Calculated properties

HfS₈Se₂Sn₄ (P3m1, No. 156) by r²SCAN+rVV10 => volume 23.5 Å³/atom
tungsten iridium oxide (WIrO₄) (Cmmm, No. 65), ε_biax = +0.5% in the (100) plane by DFT (LDA) => volume 10.7 Å³/atom